formula	system	functional	remark	result
silicon (100)-(2×1) surface in which every dimer carries one NH2 group and one hydrogen atom (NH2 always on the same side of the row)	reaction Si-H* + aniline → Si-NHPh* + H2, lateral cell area: 1.18 nm²	rev-vdW-DF2//r2SCAN+rVV10	r2SCAN+rVV10 missed its lab check on barriers	energy barrier with respect to the adsorbed state 1.90 eV; ETS − E(separated reactants) 1.27 eV
α-cristobalite SiO2(101) surface with a coverage of 4.9 F/nm²	etch step (*O)SiF3 + HCl(g) → *OH + SiClF3(g) (HCl breaking the last Si-O back bond; once the site has reacted with 2 HF), periodic slab with a lateral area of 1.63 nm²	rev-vdW-DF2//r2SCAN+rVV10	r2SCAN+rVV10 missed its lab check on barriers	reaction barrier measured from the adsorbed initial state 1.35 eV; relative TS energy (separated reactants = 0) 1.08 eV; reverse barrier from the adsorbed products 1.02 eV; overall activation energy (maximum energy rise from any state to any later state, desorption included) 1.35 eV
amorphous AlF3	ligand transfer F* + SiHCl(CH3)2 → Cl* + SiHF(CH3)2, which hands Cl to a top Al atom (originally bonded to 5 F), lateral cell area of 1.39 nm²	ωB97M-V//r2SCAN+rVV10	r2SCAN+rVV10 missed its lab check on barriers; a higher saddle may lie on the way; one site of one small amorphous model; the barrier may be largely the molecule's release from another site	reaction barrier with respect to the adsorbed reactant 1.35 eV; transition-state energy vs. reactants at infinite separation 0.20 eV; reverse barrier from the adsorbed products 0.76 eV
otherwise H-covered Si(001)-2×1	reaction SiH4(g) → SiH3* + H* (dissociative adsorption; SiH3 goes to the Ge atom and H to the Si atom) at the two atoms of one dimer (bare Si and bare Ge), 2.36 nm² cell	r2SCAN+rVV10	this method missed its lab check on barriers	activation energy with respect to the adsorbed reactant 0.28 eV; saddle-point energy relative to the separated reactants -0.08 eV; activation energy for the back reaction 2.05 eV; Ea,overall (largest energy increase from any state to a later one) 0.28 eV